Calculated properties

tetragonal AlAgSiSe4 [I-4], missing Si atom
functional: r²SCAN+rVV10 with HSE06 band edges
remark: further charges may be stable
unpaired electrons (charge -4): 0.00

gallium(III) arsenide, Pt interstitial defect
functional: r²SCAN with HSE06 band edges
remark: further charges may be stable
unpaired electrons (charge +1): 1
unpaired electrons (charge 0): 0.00

Cu2InAlS4 [I-42m], Si on Al's site
functional: r²SCAN with HSE06 band edges
remark: further charges may be stable
unpaired electrons (charge +1): 0.00
unpaired electrons (charge 0): 1

tetragonal BeZn3Se4 [I-42m], vanadium replacing Zn, site 4d at 0 0.5 0.25
functional: r²SCAN with HSE06 band edges
unpaired electrons (charge +1): 2
unpaired electrons (charge 0): 3

scheelite LuNbO4 [I41/a], N on O's site
functional: r²SCAN with HSE06 band edges
remark: further charges may be stable
unpaired electrons (charge +3): 0.00
unpaired electrons (charge +2): 1
unpaired electrons (charge -1): 0.00

tetragonal AlZn2AgSe4 [I-42m], Mg replacing Al
functional: r²SCAN with HSE06 band edges
unpaired electrons (charge 0): 1
unpaired electrons (charge -1): 0.00

La3CuSiS7 [P63], Cu on La's site
functional: r²SCAN with HSE06 band edges
remark: further charges may be stable
unpaired electrons (charge 0): 0.00
unpaired electrons (charge -1): 1
unpaired electrons (charge -2): 0.00

orthorhombic ZnSr2P2 [Ibam], Zn-on-P antisite
functional: r²SCAN+rVV10 with HSE06 band edges
unpaired electrons (charge +3): 0.00
unpaired electrons (charge +2): 1
unpaired electrons (charge 0): 1

cubic TiTlLi3S4 [P-43m], F replacing S
functional: r²SCAN+rVV10 with HSE06 band edges
unpaired electrons (charge +1): 0.00
unpaired electrons (charge 0): 1
unpaired electrons (charge -1): 0.00

CaMg2N2 [P-3m1], interstitial N
functional: r²SCAN with HSE06 band edges
unpaired electrons (charge +2): 1
unpaired electrons (charge +1): 2
unpaired electrons (charge 0): 1
unpaired electrons (charge -1): 0.00
unpaired electrons (charge -3): 0.00

monoclinic GaIn2BiS6 [P2_1/m], Ga-on-In antisite, site 2e at 0.24 0.25 0.78
functional: r²SCAN+rVV10 with HSE06 band edges
unpaired electrons (charge +1): 1
unpaired electrons (charge 0): 0.00
unpaired electrons (charge -1): 1

trigonal Mg2BaP2 [P-3m1], C replacing P
functional: r²SCAN+rVV10 with HSE06 band edges
unpaired electrons (charge +1): 2
unpaired electrons (charge 0): 1
unpaired electrons (charge -1): 0.00

orthorhombic barium hydroxybromide [Pnma], missing Br atom
functional: r²SCAN with HSE06 band edges
unpaired electrons (charge +1): 0.00
unpaired electrons (charge 0): 1
unpaired electrons (charge -1): 0.00

AgGaS2 [Pna21], Ga vacancy
functional: r²SCAN with HSE06 band edges
remark: further charges may be stable
unpaired electrons (charge +2): 1
unpaired electrons (charge +1): 0.00
unpaired electrons (charge -1): 0.00
unpaired electrons (charge -2): 1
unpaired electrons (charge -3): 0.00

orthorhombic Mg2SeO3F2 [Pnma], missing O atom, site 4c at 0.16 0.25 0.1
functional: r²SCAN with HSE06 band edges
remark: further charges may be stable
unpaired electrons (charge +2): 0.00
unpaired electrons (charge +1): 1
unpaired electrons (charge 0): 0.00

gallium(III) nitride, K replacing Ga
functional: r²SCAN with HSE06 band edges
unpaired electrons (charge +1): 3
unpaired electrons (charge 0): 2
unpaired electrons (charge -1): 1
unpaired electrons (charge -2): 0.00

CaV2O6 [C2/m], F on O's site, site 4i at 0.09 0 0.73
functional: r²SCAN with HSE06 band edges
remark: further charges may be stable
unpaired electrons (charge +1): 0.00
unpaired electrons (charge 0): 1

monoclinic PdGeSeS2 [C2/m], missing Se atom
functional: r²SCAN+rVV10 with HSE06 band edges
remark: further charges may be stable
unpaired electrons (charge 0): 0.00
unpaired electrons (charge -1): 1
unpaired electrons (charge -2): 0.00

rhombohedral Al10ZnO16 [R3m], F replacing O, site 9b at 0.17 0.83 0.76
functional: r²SCAN with HSE06 band edges
remark: further charges may be stable
unpaired electrons (charge +1): 0.00
unpaired electrons (charge 0): 1

Y3O4Br [Cmcm], Br vacancy
functional: r²SCAN with HSE06 band edges
unpaired electrons (charge +1): 0.00
unpaired electrons (charge 0): 1
unpaired electrons (charge -1): 0.00

MgP4 [P21/c], Se on P's site, site 4e at 0.25 0.21 0.75
functional: r²SCAN with HSE06 band edges
unpaired electrons (charge +1): 0.00
unpaired electrons (charge 0): 1

monoclinic Bi2Se3O10 [C2/c], N replacing O, site 8f at 0.21 0.4 0.02
functional: r²SCAN with HSE06 band edges
unpaired electrons (charge +3): 0.00
unpaired electrons (charge +2): 1
unpaired electrons (charge +1): 0.00
unpaired electrons (charge -1): 0.00

tetragonal Be2SrN2 [I4/mcm], Si replacing N
functional: r²SCAN with HSE06 band edges
unpaired electrons (charge +3): 0.00
unpaired electrons (charge +1): 0.00
unpaired electrons (charge 0): 1
unpaired electrons (charge -1): 0.00

Cd3BeSe4 [P-43m], N on Se's site
functional: r²SCAN+rVV10 with HSE06 band edges
remark: further charges may be stable
unpaired electrons (charge 0): 1
unpaired electrons (charge -1): 0.00

calcite-type magnesium carbonate, Cu interstitial defect
functional: r²SCAN with HSE06 band edges
unpaired electrons (charge +2): 1
unpaired electrons (charge +1): 0.00
unpaired electrons (charge 0): 1
unpaired electrons (charge -1): 0.00

monoclinic NbLaCa2O6 [Pc], Ti replacing Nb
functional: r²SCAN with HSE06 band edges
unpaired electrons (charge +1): 0.00
unpaired electrons (charge 0): 1
unpaired electrons (charge -1): 0.00

cubic double perovskite barium magnesium tungstate, missing W atom
functional: r²SCAN with HSE06 band edges
unpaired electrons (charge -2): 0.00
unpaired electrons (charge -5): 1
unpaired electrons (charge -6): 0.00

orthorhombic calcium metagermanate perovskite, missing Ge atom
functional: r²SCAN with HSE06 band edges
unpaired electrons (charge -3): 1
unpaired electrons (charge -4): 0.00

tetragonal Sn2TiO4 [P4_2/mbc], native Ti interstitial
functional: r²SCAN with HSE06 band edges
unpaired electrons (charge +4): 0.00
unpaired electrons (charge +3): 1

rhombohedral AlGaP2 [R3m], native Al interstitial
functional: r²SCAN with HSE06 band edges
remark: further charges may be stable
unpaired electrons (charge +3): 0.00
unpaired electrons (charge +2): 1
unpaired electrons (charge +1): 0.00

orthorhombic KTaP4O13 [P2_12_12_1], Cl replacing O, site 4a at 0.1 0.4 0.92
functional: r²SCAN with HSE06 band edges
remark: further charges may be stable
unpaired electrons (charge +1): 0.00
unpaired electrons (charge 0): 1

tetragonal GaPt2Zr2Sb [I-42d], missing Sb atom
functional: r²SCAN with HSE06 band edges
remark: further charges may be stable
unpaired electrons (charge +1): 0.00
unpaired electrons (charge 0): 1
unpaired electrons (charge -3): 2